{"formula": "amorphous In-Ga-Zn oxide (In:Ga:Zn = 1:1:2)", "case": "Ga atom (bonded to 4 O; 3.75 Å from the defect) at an O vacancy holding one H (charge +1; as H on metal; the missing O was bonded to 2 Ga and 1 Zn; nearest metals Ga at 1.7 Å, Zn at 2.1 Å, Ga at 2.4 Å, Zn at 3.5 Å and Zn at 3.6 Å)", "xc": "r2SCAN meta-GGA", "remark": "such values missed their lab check; a learned potential made the glass", "C_Q(⁷¹Ga) [MHz]": -9.5, "asymmetry parameter η of the electric field gradient tensor": 0.30}
{"formula": "amorphous gallium-zinc oxide (1:1 Ga:Zn)", "case": "Ga atom (bonded to 4 O; 3.82 Å from the defect) at an O vacancy (charge 0; the missing O was bonded to 2 Ga and 1 Zn; nearest metals Ga at 1.2 Å, Ga at 1.6 Å, Zn at 2.1 Å, Zn at 2.8 Å and Ga at 3.2 Å)", "xc": "LAK on r²SCAN geometries", "remark": "such values missed their lab check; a learned potential made the glass; the sign means little, as η is near 1", "C_Q(⁷¹Ga) [MHz]": 20.0}